InGaZnO4 in P2/m, interstitial Ge, with its cations ordered, in the lowest form on its migration path / PBEsol (remark: a rival form or path lies close; not checked against measurements) / min eig(Pij), elastic dipole tensor, q = +2, EF − E_VBM = 0 (positive for expansion) 18.6 eV / intermediate principal value of the elastic dipole tensor (positive = expansive) for charge state +2, Fermi level at the VBM 21.1 eV / P_max(q = +2, EF = E_VBM), largest eigenvalue of the elastic dipole tensor (positive = expansion) 43.1 eV
HfO2 in Pca21, C on Hf's site / DD-RSH-CAM / nearest-neighbor C-O distance (charge state +4) 1.23 angstrom / off-center displacement of C (charge state +4) 1.16 angstrom / nearest-neighbor C-O distance (charge state +3) 1.25 angstrom / off-center displacement of C (charge state +3) 1.29 angstrom / nearest-neighbor C-O distance (charge state +2) 1.25 angstrom / off-center displacement of C (charge state +2) 1.30 angstrom
Cu2Al3 in P-3m1, Al–vacancy pair on the Cu sublattice / PBEsol (remark: not checked against measurements) / binding energy Eb for Cu vacancy and Al on Cu's site (positive = bound) 0.19 eV
bare TiN(100) slab, bis(tert-butylimido)bis(dimethylamido)molybdenum adsorbed on a full inhibitor layer of 3-hexyne (bound by hexyne → C6H9* + ½ H2; 2.8 per nm²), less one molecule per cell,, 1.78 nm² cell / rev-vdW-DF2//r2SCAN+rVV10 (remark: not checked against measurements) / adsorption energy of the intact molecule, negative when bound -0.90 eV
gas-phase reaction YMe3 + H2O → YMe2(OH) + CH4 / ωB97M(2)//PBE0-D3(BJ) (remark: not checked against measurements; the reactants first form a complex; the barrier from the reactants' complex may be much higher) / one-step enthalpic barrier at 298 K, measured from the isolated reactants -96.1 kJ mol⁻¹
gaseous SiMe3(tBu), name: (tert-butyl)trimethylsilane / ωB97M-V//ωB97X-D3(BJ) / C 2p character of the vertically ionized orbital 61 % / H 1s character of the vertically ionized orbital 19 % / Si 3p character of the vertically ionized orbital 16 % / root-mean-square radius of the orbital emptied on vertical ionisation 2.0 angstrom
CH3C(CH)(CH3)NH2* → CH3C(C)(CH3)NH2* + H* on Ni(111) / r2SCAN+rVV10//rev-vdW-DF2 (remark: not checked against measurements) / ΔE_rxn (species adsorbed separately) -0.18 eV
ZrIrSn in P-62m, r2SCAN structure / PBEsol / average carrier speed at the Fermi level 6.02 ×10⁵ m/s
amorphous-phase AlF3, reaction Al* + 3 F* + HCOOH(g) → Al vacancy + AlF2(HCOO)(g) + HF(g) at a top Al atom (originally bonded to 5 F), 1.39 nm² cell / HSE06-D3(BJ)//r2SCAN+rVV10 (remark: r2SCAN+rVV10 missed its lab check on which materials etch; one site of one small amorphous model) / energy change of the overall reaction per etched atom 3.59 eV
amorphous In-Ga-Zn-O (In:Ga:Zn = 1:2:1), Zn atom (bonded to 4 O at 1.88 to 2.17 Å), defect-free, quenched sample 1 / LAK on r2SCAN geometries (remark: such values missed their lab check; a learned potential made the glass) / electric quadrupole interaction constant C_Q(⁶⁷Zn) 25.2 MHz
H-precovered GaN(0001), reaction site excepted, reaction Ga(CH3)3(g) + NH2* → NH(Ga(CH3)2)* + CH4(g) (exchange with a surface group; the two bonds swap partners) at a surface Ga atom, H on three top atoms in four, a neighbouring Ga bears H, 1.05 nm² cell / r2SCAN+rVV10 (remark: other bonds change too; the surface rearranged as it relaxed) / zero-point correction to the activation barrier, from the start of the path -0.18 eV / change in the transition-state energy on including ZPE, versus separated reactants -0.09 eV / zero-point energy correction to the reaction energy from the separated reactants to the separated products -0.03 eV
Ru(0001) (clean surface), MoO2Cl2 adsorbed on a full inhibitor layer of bis(dimethylamino)dimethylsilane (bound by SiMe2(NMe2)2 → SiC6H17N2* + ½ H2; 1.9 per nm²), 1.57 nm² cell, gas at 10 Pa / transition-state theory on optB88-vdW//r2SCAN+rVV10 (remark: not checked against measurements; it binds more strongly between the inhibitors; the adsorbed precursor is ionized, so this holds only at about one per cell; with estimated vibrations) / log10 θ_mol,eq (fractional, non-reactive) at 400 °C -5.5
a-Si3N4 surface bearing 4.3 NH2 groups and 4.3 NH groups per nm², WF6 adsorbed on a full inhibitor layer of acetylacetone (enol) (bound by Hacac + NH2* → C5H7O2* + NH3; 3.4 per nm²), less one molecule per cell,, 1.16 nm² cell / r2SCAN+rVV10 (remark: not checked against measurements; one patch of a glass that a learned potential made; the slab has a lower form) / adsorption energy of the intact molecule, negative when bound -0.47 eV
gaseous HfEt3 / PBE0-D3(BJ) / molecular dipole 0.02 D / HOMO eigenvalue -4.51 eV / calculated E_LUMO − E_HOMO 3.22 eV / zero-point vibrational energy (ZPVE) 492.5 kJ mol⁻¹ / S° at T = 298 K 488 J/(mol K) / harmonic frequency of the strongest IR band 3023 cm^-1
hydroxylated monoclinic ZrO2(-111), with 4.5 bridging OH per nm², reaction C6H11* + H2O → C6H12O + H* at a full inhibitor layer of 3-hexyne (bound by hexyne + H* → C6H11*; 3.0 per nm²), 1.33 nm² cell, gas at 10 Pa / transition-state theory on HSE06-D3(BJ)//r2SCAN+rVV10 (remark: r2SCAN+rVV10 missed its lab check on layers' densities and losses; a higher saddle may lie on the way; with estimated vibrations) / log10(r_net / s⁻¹) per site at 150 °C, competing reactions neglected -20.2 / log10(r_net / s⁻¹) per site at 250 °C, competing reactions neglected -15.5 / log10(r_net / s⁻¹) per site at 350 °C, competing reactions neglected -12.9 / log10(r_net / s⁻¹) per site at 450 °C, competing reactions neglected -11.0
3C-carborundum in F-43m, germanium substitutional on silicon (GeSi), in the growth that favours it most, with chemical potentials relative to the elements of 0 eV for Ge and -0.59 eV for Si / r2SCAN with HSE06 band edges (remark: not checked against measurements) / defect formation energy at the valence band maximum (q = 0) 0.81 eV / defect formation energy E^f for a mid-gap Fermi level 0.81 eV